First-principles data

With a mean-field microkinetic model on rev-vdW-DF2 (worse than guessing on published processes), we obtain for thermal ALD, film: WSi2, starting surface: tetragonal WSi2(112), Si-terminated, pulse sequence: WCl6, SiHCl3, H2 (doses: 10 Pa for 2 s then 100 Pa for 10 s then 100 Pa for 10 s, with 5 s purges) (remark: this model missed its lab check; some by-products' volatility is assumed; saturation is unsure, as dense layers rebuild the surface; no growth of WSi2; that may be false, as this functional puts deposition too far uphill) a net Si growth per cycle at 200 °C of 0.00 atoms/nm², a net W growth per cycle at 200 °C of 0.00 atoms/nm², a net Si growth per cycle at 300 °C of -0.017 atoms/nm² and a net W growth per cycle at 300 °C of -0.0073 atoms/nm².
With r2SCAN+rVV10, we obtain for tetrakis(dimethylamido)hafnium adsorbed on a full inhibitor layer of acetic acid (bound by AcOH + OH* → C2H3O2* + H2O; 4.1 per nm²), less one molecule per cell, on amorphous MoO3 with 4.1 OH per nm² (a model of molybdenum's native oxide) (1.46 nm² cell) (remark: not checked against measurements; a structure isn't fully relaxed; its electronic state is in doubt; one patch of a glass that a learned potential made; the reference layer relaxed to a lower form) a molecular E_ads, negative for exothermic adsorption of -1.85 eV.
Calculations on an ordered monolayer of the thiol C6H6S (R-SH → RS* + ½ H2, R = phenyl) on (111) face of bare silver (surface density 4.63 molecules per nm², 2 in each cell) with rev-vdW-DF2 (remark: not checked against measurements) yield a substrate workfunction (WF) before SAM deposition of 4.78 eV.
Calculations on an isolated neutral Tc–Pd atom pair (most stable electronic state found, E = 0 for the dissociated atoms) with scalar-relativistic LDA (remark: not checked against measurements) yield an interaction energy at a separation of 1.3 Å of 41.75 eV, an interaction energy at a separation of 1.4 Å of 24.42 eV, an interaction energy at a separation of 1.5 Å of 13.86 eV, an interaction energy at a separation of 1.6 Å of 7.293 eV, an interaction energy at a separation of 1.8 Å of 0.211 eV and an interaction energy at a separation of 2 Å of -2.826 eV.
Calculations on the reaction BH3* → BH2* + H* on Ru(0001) with RPBE//rev-vdW-DF2 (remark: not checked against measurements) yield a reaction energy for separately adsorbed reactants and products of 0.12 eV.
Calculations on Tc replacing Hf in monoclinic hafnium oxide (total magnetic moment 2 μB for q = +1 and 3 μB for q = 0) with r2SCAN + one-dimensional multiphonon theory with HSE06 coupling (remark: the host also self-traps holes; from an extrapolated curve; depends on where the coupling is taken; such values missed their lab check badly, and real capture can be far faster) yield a hole capture cross section by direct multiphonon emission at 300 K for the defect in charge state 0 of 1.1e-15 cm².
With r2SCAN on r2SCAN+rVV10 geometries, we obtain for one Kr atom in amorphous SiBCN with 8 at.% H (Si28B24N54C8H10 model) (one cell's bottleneck, ring composition 3 Si, 4 B, 1 C, 6 N, center 1.44 Å from the nearest unperturbed host atom, shortest guest–host distance 2.46 Å (Kr–H)) (remark: not checked against measurements; the glass is a bond-switching model; bonds of the glass change) an activation energy of permeability (peak of the lowest-barrier path across the glass, gas-phase reference) of 3.69 eV and a diffusion activation energy ED (maximum along the most favourable pathway through the glass, measured from the most stable site) of 3.82 eV.
With RPBE//rev-vdW-DF2, we obtain for Rh(C2H4)2Cp adsorbed on Rh(111) precovered with 3.8 NH per nm² (in-plane cell area 1.57 nm²) (remark: the same calculation in rev-vdW-DF2 missed its lab check on clean surfaces) a formation energy (against Rh(C2H4)2Cp(g)) of 0.79 eV and a ΔΔE_ads vs. clean surface (positive = weaker binding) of 0.52 eV.
With r2SCAN+rVV10, we obtain for the reaction HfI4* → Hf vacancy + HfI4(g) at a top Hf atom (originally bonded to 6 F) on amorphous HfF4 (surface area of 1.39 nm² per cell) (remark: not checked against measurements; a state may be metastable; one site of one small amorphous model) an energy cost of releasing the etch product from the surface into the gas phase of 1.76 eV.
Calculations on solid B3N3H12 (SMILES [BH2-]1[NH2+][BH2-][NH2+][BH2-][NH2+]1) (molecular crystal, space group Pbcm, 4 formula units per primitive cell) with rev-vdW-DF2 (remark: this method missed its lab check on differences between like compounds; probably too high, as the crystal has no thermal expansion or disorder) yield an entropy of sublimation at 298 K and 1 bar of 188 J/(mol K).
Calculations on gaseous CoCp(CO)(N2) (name: carbonyl(cyclopentadienyl)(dinitrogen)cobalt) with PBE0-D3(BJ)//ωB97X-D3(BJ) (remark: not checked against measurements; the double hybrid and the other functionals disagree; a ground state's spin is unsure) yield an IP_ad of 6.69 eV and a vertical EA of 0.26 eV.
With transition-state theory on r2SCAN+rVV10, we obtain for the reaction O-H* + Ru(EtCp)2 → O-Ru(EtCp)* + EtCpH (Ru(EtCp)2 = bis(ethylcyclopentadienyl)ruthenium) at a full inhibitor layer of pyridine (bound by pyridine + H* → C5H6N*; 1.4 per nm²) on amorphous TiO2 with 4.1 OH per nm² (1.46 nm² cell, gas at 10 Pa) (remark: not checked against measurements; one patch of a glass that a learned potential made; the reference layer relaxed to a lower form; with estimated vibrations) a log10(r_net / s⁻¹) per site at 150 °C, competing reactions neglected of -18.2, a log10(r_net / s⁻¹) per site at 250 °C, competing reactions neglected of -15.1 and a log10(r_net / s⁻¹) per site at 350 °C, competing reactions neglected of -12.9.
With PBEsol + Landauer transport, we obtain for the bcc Mo/Os2Al3-type Ru2Al3 interface with contact planes Mo(110)//Ru2Al3(110) (layers listed bottom to top, 13:3 commensurate supercell, up to 2.3% strain, close-packed directions misaligned by 1° between successive crystals) (remark: the same calculation in r2SCAN missed its lab check on sharp joins of pure metals; an idealized interface) a specific resistance (resistance × area) of 2.40 fΩ m², a mean reflection coefficient for electrons arriving from the bottom Mo layer of 77.6 %, an average electron reflection probability on incidence from the upper Ru2Al3 of 49.4 % and a ballistic Landauer conductance per unit area of 0.2648 ×10¹⁵ S/m².
With r2SCAN+rVV10, we obtain for a short-circuited Al(111)/wurtzite Al0.67Sc0.33N(0001)/Al(111) capacitor (8 cation planes thick, ordered alloy with zigzag chains of the rarer cation, fcc Al strained to fit the film, abrupt single-domain model, with 1 N added for each outermost cation at its top interface, polarized toward the top interface, at the interface that the polarization points toward) (remark: not checked against measurements; an electrode reconstructed) a vertical distance between the outermost film cations and the electrode's surface plane of 3.05 Å, an out-of-plane buckling of the electrode's atomic layer adjacent to the film of 3.05 Å, a total Bader charge in the interface-side half of the electrode slab of 20.96 e/nm², an average Bader charge of the film's outermost N atoms of -2.30 e and a maximum protrusion of film nitrogen beyond the film's outermost cations of 1.99 Å.
Calculations on Fe on Cd's site in wurtzite CdSe [P63mc] (with the pure elements as reservoirs) with r2SCAN+rVV10 with HSE06 band edges (remark: not checked against measurements) yield a formation energy (EF = Eg/2) of 1.05 eV and a preferred defect charge q with the electron chemical potential at mid-gap of 1 e.
With LAK on r2SCAN geometries, we obtain for an H that isn't a hydroxyl's at an O vacancy holding one H (charge 0; with one electron trapped on metals) in amorphous indium gallium zinc oxide with an atomic ratio of In:Ga:Zn = 3:1:1 (remark: not checked against measurements; a learned potential made the glass; such forms are almost never the stable ones; most sites may ionize in a larger cell) an A_iso(¹H) (avg. of 5 sites) of 75 MHz, an isotropic part of the hydrogen-1 hyperfine tensor (lowest of 5 sites) of 23 MHz, a maximum isotropic hfc constant for ¹H (5 sites) of 117 MHz and a site-to-site variation in the isotropic ¹H hyperfine coupling (1σ, 5 sites) of 40 MHz.
Calculations on gaseous CH3N(CH3)CHCHN(CH3)CH3 with PBE0-D3(BJ) yield a molecular dipole moment of 0.72 D, a HOMO energy level of -4.76 eV, a calculated HOMO-LUMO gap (E_LUMO − E_HOMO) of 4.58 eV, a zero-point energy, E_ZPE of 523.8 kJ mol⁻¹ and a molar entropy in the standard state at 298 K of 397 J/(mol K).
Calculations on the gas-phase reaction Co(CO)2(NO)(PH3) → Co(CO)2(NO) + PH3 with a collision-limit estimate on PBE0-D3(BJ) (remark: not checked against measurements; the functionals disagree widely) yield an upper-bound log10 k(p→∞) at 200 °C, with k in s⁻¹ of 4.6, an upper-bound log10 k(p→∞) at 300 °C, with k in s⁻¹ of 7.0 and an upper-bound log10 k(p→∞) at 400 °C, with k in s⁻¹ of 8.6.
With GGA-PBEsol, we obtain for wz-AlN with a cation-site Sc concentration of 41.7% ((0001) film, -3% biaxial strain, one Al28Sc20N48 SQS) (remark: not checked against measurements) a static dielectric constant in the c-plane, strain-clamped of 10.14 and a static dielectric constant along c at fixed strain of 12.60.
Calculations on orthorhombic Pd2Tl [Pnma] (DFT-r2SCAN optimised structure, b0 < a0 < c0) with HSE yield a ρ₀λ product along a (constant mean free path approximation) of 28.8 ×10⁻¹⁶ Ω m², a ρ₀λ product along b (constant mean free path approximation) of 12.5 ×10⁻¹⁶ Ω m², a product of bulk resistivity and electron mean free path for current along c, with constant mean free path of 10.7 ×10⁻¹⁶ Ω m² and a ρ0λ from the directionally averaged conductivity in the constant-mean-free-path approximation of 14.4 ×10⁻¹⁶ Ω m².
Calculations on an O atom (bonded to 3 In and 1 Zn; 2.97 Å from the defect) at interstitial H (charge +1; as a hydroxyl; nearest metals Zn at 2.4 Å, Ga at 2.4 Å, In at 2.4 Å, Ga at 2.8 Å and In at 2.8 Å) in amorphous indium gallium zinc oxide with an atomic ratio of In:Ga:Zn = 1:2:1 with r²SCAN (remark: such values missed their lab check; a learned potential made the glass) yield an oxygen-17 quadrupolar coupling C_Q of -2.51 MHz and a quadrupole asymmetry parameter η of 0.56.
Calculations on the gas-phase ion-pair formation e⁻ + GaH(NMe3) → Ga(NMe3)⁺ + H⁻ + e⁻ with ωB97M-V//ωB97X-D3(BJ) (remark: not checked against measurements) yield a thermochemical threshold Eth(0 K) of 6.83 eV.
With HSE, we obtain for F substituting for O in a stack of amorphous Ta2O5 sandwiched between TiN(001) electrodes (interface 1, 2.0 Å from the electrode's outermost plane, site bonded to 2 Ta and 1 Ti, 8.6×10¹³ /cm²) (remark: one site in one model; includes another atom's leaving its site; includes a wider rearrangement of the stack; another form of the defect shifts it differently; only its sign was checked against measurements) an electron barrier shift (positive for an increase in effective work function) of 0.34 eV.
Calculations on H in an interstitial position in beta-silicon nitride (q = +1, without phonon-carrier scattering, orientational average) with r2SCAN + T-matrix and Boltzmann transport (remark: this method missed its lab check on dopants that give free carriers; the defect's scattering is probably a little low; this method makes the pure crystal's conductivity far too high) yield a lattice thermal conductivity at 300 K for a defect concentration of 1 × 10¹⁷ cm⁻³ of 205 W/m-K, a κL at 300 K with 1 × 10¹⁸ defects/cm³ of 205 W/m-K, a lattice thermal conductivity at 300 K for a defect concentration of 1 × 10¹⁹ cm⁻³ of 201 W/m-K, a kph (300 K, defect conc. 1e20 cm⁻³) of 177 W/m-K and a phonon heat conductivity for 1 × 10²¹ defects per cubic centimeter at 300 K of 109 W/m-K.
Calculations on a Ga atom (neighbours O at 1.83, 1.88, 1.89 and 1.90 Å; nearest metal Zn at 2.94 Å; 2.71 Å from the defect) at interstitial H (charge 0; as H on metal; nearest metals Zn at 1.7 Å, Ga at 2.1 Å, Ga at 2.6 Å, Ga at 2.7 Å and Ga at 3.1 Å) in amorphous In-Ga-Zn oxide (In:Ga:Zn = 1:4:1) with LAK on r2SCAN geometries (remark: a learned potential made the glass; this form is never the stable one in HSE06) yield an atomic s spin population ρs in the PAW sphere of -0.002 electrons, an atomic p spin population (PAW sphere) of -0.002 electrons and a l = 2 spin population in the atom's PAW augmentation sphere of 0.000 electrons.
With ωB97M-V//ωB97X-D3(BJ), we obtain for the gas-phase dissociative electron attachment e⁻ + AlF2(NH2) → AlF(NH2) + F⁻ (remark: not checked against measurements) a thermochemical threshold Eth(0 K) of 3.49 eV.
Calculations on an O atom (bonded to 3 Hf at 2.03 to 2.10 Å; 6.3 Å into the amorphous HfO2 from the interface) in a stack of a-HfO2 on monolayer WS2 with HSE06 on HSE06+D3(BJ) geometries (remark: one small model of the interface) yield a q_O (IAO, ground state) of -0.76 e.
With scalar-relativistic r2SCAN, we obtain for an isolated pair of neutral Mg and I atoms (lowest electronic state found, the interaction energy over the bare nuclei's repulsion) (remark: not checked against measurements) a V(r)/[Z₁Z₂e²/(4πε₀r)] at a separation of 1.8 Å of 0.000799, a V(r)/[Z₁Z₂e²/(4πε₀r)] at a separation of 2 Å of 4.31e-05, a V(r)/[Z₁Z₂e²/(4πε₀r)] at a separation of 2.2 Å of -0.000392 and a V(r)/[Z₁Z₂e²/(4πε₀r)] at a separation of 2.4 Å of -0.000620.
With HSE, we obtain for free-standing 2H-WS2 monolayer with Ni at the S site (remark: such sites, shapes and spins missed their lab check) a net spin polarization N_↑ − N_↓ in the -1 charge state of 1 Bohr magnetons, a Ni–W bond length to the nearest neighbor (q = -1) of 2.48 Å and a Bader partial charge on the Ni atom, cell charge -1 of 0.02 e.
With HSE, we obtain for Ti substituting for Ga, with H added, near the a-Al2O3/a-InGaZnO4 interface (z = 2.2 Å into amorphous InGaZnO4, with z = 0 at interface 1) (remark: one site in one model; not checked against measurements) an E_bind of H (isolated-atom reference, positive = stable against loss of the atom), EF at the amorphous InGaZnO4 VBM of 5.49 eV, a binding energy of H relative to a free H atom (positive if bound), Fermi level at midgap of amorphous InGaZnO4 of 4.18 eV and an Eb(H) at EF = EC of a-InGaZnO4 (vs. free H atom, Eb > 0 means bound) of 2.87 eV.
With r2SCAN+rVV10, we obtain for a shorted MFM stack of WSi2(110)/o-ZrO2(001) (Pca21)/WSi2(110) (8 cation planes thick, tetragonal WSi2 strained to fit the film, abrupt single-domain model, polarization counted from cubic fluorite) (remark: not checked against measurements) a lower principal epitaxial strain of the electrode on the film (tensile positive) of -7.2 % and a max. principal electrode strain for lattice matching to the film (tensile > 0) of -2.4 %.
Calculations on hydrogen transfer from adsorbed CH2NH to the N-terminated ε-TaN(10-11) surface to form adsorbed CH2N with rev-vdW-DF2 yield a N–H distance in the transition state, breaking bond of 1.37 Å, an imaginary frequency of the transition state (magnitude, rigid slab) of 1578 cm⁻¹, a Bader charge on the adsorbate in the transition state (net) of -0.82 e and an E_ZPE(TS) − E_ZPE(IS) of -0.18 eV.